Computed values

r2SCAN+rVV10 gives the band of the scissor of CH2 bonded to C and Si (one mode per cell) at the reacting site after the step O-H* + Si(nPr)Cl3 → O-Si(nPr)Cl2* + HCl on a-SiO$_{2}$ (4.1 OH/nm²) (1.5 nm² per periodic cell) (remark: such values missed their lab check in r2SCAN+rVV10; one small patch, and a learned potential made the glass; the product may have lower forms) a harmonic vibrational frequency of 1419 cm-1 and a harmonic frequency with H replaced by D of 1051 cm-1.
r2SCAN+rVV10 gives MgCp2 adsorbed on Mo(110), with half a layer of O in threefold hollows (2×1) (intact molecule, surface coverage 0.89 nm^-2) (remark: partly dissociated, with a bond stretched by over 18%) an adsorption-induced deformation energy of the surface of 0.56 eV, a deformation energy of the adsorbate of 2.74 eV, an interaction energy between the deformed adsorbate and the deformed surface of -5.15 eV and a change in nonlocal dispersion energy on adsorption of -0.87 eV.
r²SCAN gives an In atom (bonded to 5 O; 3.54 Å from the defect) at an O vacancy (charge +2; the missing O was bonded to 4 In; nearest metals In at 2.3 Å, In at 2.3 Å, In at 2.5 Å, In at 3.0 Å and In at 3.2 Å) in indium gallium oxide (amorphous, 3 In per 1 Ga) (remark: such values missed their lab check, which had only other elements; a learned potential made the glass; includes a lasting rearrangement of the glass) an indium-115 quadrupolar coupling C_Q of 166 MHz and an EFG tensor asymmetry of 0.80.
r2SCAN-D4//ωB97X-D3(BJ) gives gaseous AlMe(NEtMe) (name: (ethylmethylamido)(methyl)aluminium) (remark: not checked against measurements) a vertical ionization energy of 7.17 eV, an adiabatic ionisation energy of 5.96 eV, a vertical electron affinity of 0.52 eV, an electron affinity E(optimized neutral) − E(optimized anion) of 0.85 eV and an anion VDE of 1.09 eV.
a collision-limit estimate on ωB97M(2)//PBE0-D3(BJ) predicts that the gas-phase reaction RhCp(C2H4)2 → RhCp(C2H4) + C2H4 (remark: not checked against measurements) has an upper bound on log10(k∞/s⁻¹) at 200 °C of -1.8, an upper bound on log10(k∞/s⁻¹) at 300 °C of 1.7 and an upper bound on log10(k∞/s⁻¹) at 400 °C of 4.1.
CCSD(T)//ωB97X-D3(BJ) gives the gas-phase dissociation Si(vinyl)Cl2 → Si(vinyl)Cl + Cl (remark: not checked against measurements) an energy required to break the bond at T = 0 K of 3.17 eV.
r2SCAN molecular dynamics gives the recoil ejection of SiF3 from the surface of Si0.5Ge0.5(100)-(2×1), with one H on each dimer atom, then modified (H replaced by F: 6.5 per nm²) (single trajectory, recoil energy 3.594 eV, whole SiF$_{3}$ group kicked along the outward surface normal, 1 Si–Ge bond to the surface, group's Si atom 0.98 Å below the topmost atom, 1.22 nm² cell, 0 K) a normal kinetic energy of SiF$_{3}$ at 20.82 fs of 2.81 eV, a normal kinetic energy of SiF$_{3}$ at 40.43 fs of 1.90 eV, a normal kinetic energy of SiF$_{3}$ at 69.85 fs of 0.94 eV, a normal kinetic energy of SiF$_{3}$ at 112.35 fs of 0.34 eV and a normal kinetic energy of SiF$_{3}$ at 184.27 fs of 0.16 eV.
RPBE on r2SCAN+rVV10 geometries gives single Hf atom on suspended monolayer h-BN with a six-atom nanopore (one ring missing), 6 rim atoms each saturated by one H (remark: the same calculation in r2SCAN+rVV10 missed its lab check; a lower state that displaces an atom of the sheet isn't counted) an E$_{b}$ at the lowest-energy site, relative to the free atom (positive = bound) of 0.51 eV and an energy of the lowest-energy site referenced to the adatom on the pristine sheet of -0.39 eV.
r2SCAN-D4/SMD//B3LYP-D4 with 12 explicit outer waters predicts that the aqueous ligand substitution [SiF(OH)$_{4}$]⁻ + HF → [SiF$_{2}$(OH)$_{3}$]⁻ + H$_{2}$O (remark: not checked against measurements, and ωB97M-V/SMD's mean absolute error on binding constants is 1.8 log units) has a log_10 K (25 °C) of 4.9.
ωB97M-V with measured sublimation enthalpies and rev-vdW-DF2's formation energy of the solid gives the reaction Ni(CH2CHCH2)Cp(g) + SiH2Cl2(g) → NiSi(s) + 8/5 CpH(g) + 1/5 H2(g) + 2 HCl(g) (remark: this method missed its lab check) a change in enthalpy on reaction, ΔH, at 298 K of -0.47 eV.
binary-encounter-Bethe (BEB) theory on Hartree-Fock orbitals with an ωB97M-V threshold predicts that gaseous Ti(MeCp)Cl3 (name: trichloro(methylcyclopentadienyl)titanium) (remark: not checked against measurements; Hartree-Fock's electronic state may differ from DFT's) has a Maxwellian EII rate coefficient at kT_e = 2 eV of 4.6e-16 m³/s, a Maxwellian EII rate coefficient at kT_e = 3 eV of 4.2e-15 m³/s, a Maxwellian EII rate coefficient at kT_e = 5 eV of 2.9e-14 m³/s and a Maxwellian EII rate coefficient at kT_e = 10 eV of 1.6e-13 m³/s.
r2SCAN+rVV10 gives a w-Al$_{0.67}$Sc$_{0.33}$N(0001) capacitor (Mo(110) electrodes, shorted, V = 0) (8 cation planes thick, ordered alloy with zigzag chains of the rarer cation, bcc Mo strained to fit the film, abrupt single-domain model, with 2/3 N added for each outermost cation at its top interface, polarized toward the top interface, at the interface that the polarization points toward) (remark: not checked against measurements) an areal number density of film Al to electrode Mo contacts of 3.6 per nm², a minimum d(Al–Mo) across the interface (film Al, electrode Mo) of 3.20 Å and a mean interfacial bond length between film Al and electrode Mo of 3.26 Å.
transition-state theory on HSE06-D3(BJ)//r2SCAN+rVV10 gives the reaction N-H* + HfCl4 → N-HfCl3* + HCl at a full inhibitor layer of pivalic acid (bound by tBuCOOH + NH2* → C5H9O2* + NH3; 3.4 per nm²), less one molecule per cell, on amorphous Si$_{3}$N$_{4}$, surface groups: 4.3 NH$_{2}$/nm² + 4.3 NH/nm² (lateral cell area 1.16 nm², under 10 Pa of gas) (remark: not checked against measurements; from a constrained structure, not a true saddle; its edge-sharing tetrahedra may be unusually reactive; one patch of a glass that a learned potential made; the slab has a lower form; the true top may be higher; with estimated vibrations) an Arrhenius activation energy of the surface reaction starting from the adsorbed state at 250 °C of 1.77 eV, a log10 of the surface reaction rate constant relative to the adsorbed state, k in s⁻¹, T = 250 °C of -4.0 and a log10 of the reaction probability per impingement at T = 250 °C of -8.6.
HSE06//r2SCAN+rVV10 gives fluorinated (0001)-oriented α-phase Al$_{2}$O$_{3}$ with 15.3 bridging F nm⁻², loaded with 1.5 HF nm⁻² (1.37 nm² slab cell) (remark: a rebuilt layer, which a real surface needn't reach) a ΔV$_{vac}$ relative to the unmodified surface, referenced to the bulk-like potential in the slab interior of -0.72 eV.
rev-vdW-DF2//r2SCAN+rVV10 predicts that tricarbonyl(trimethylenemethane)ruthenium adsorbed on amorphous WO$_{3}$ slab with a surface OH density of 4.1 per nm², modeling the native oxide on tungsten (in-plane cell area 1.46 nm²) (remark: not checked against measurements; one patch of a glass that a learned potential made) has a molecular adsorption energy (negative if bound) of -0.59 eV.
PBEsol ΔSCF on r2SCAN+rVV10 geometries gives a C atom (bonded to 2 H, N and C; one of 2 alike) of intact adsorbed trimethyl(pyrrolidino)silane on TiN(100) (clean surface) (adsorbed at an areal density of 0.86/nm²) (remark: not checked against measurements; the hole is probably overscreened in this small cell) a core-level C 1s binding-energy shift (relative to C bonded to 2 H, N and C in gaseous SiMe3(NC4H8), after adding the adsorbate-free surface's work function) of -1.18 eV.